Computed values

Formula, Case, Functional, Remark, "Change in ionization potential relative to the bare film (from the bulk VBM, averaged over both surfaces) [eV]"
unsupported 8-cation-layer (101) slab cleaved from ferroelectric o-HfO2 (Pca21), "c-axis polarization, 1 × (+O²⁻ at the positive face, −O²⁻ at the negative face) per 36 Å²", r2SCAN+rVV10, not checked against measurements; the bare film is only metastable, -0.66
unsupported 8-cation-layer (101) slab cleaved from ferroelectric o-Hf0.5Zr0.5O2 (Pca21), "Ps along c, interleaved Hf and Zr atomic layers, H⁺(ads) on the negative surface and NH2⁻(ads) on the positive, 1 each per 37 Å² cell", r2SCAN+rVV10, not checked against measurements; the bare film is only metastable; sensitive to the arrangement of H, -0.35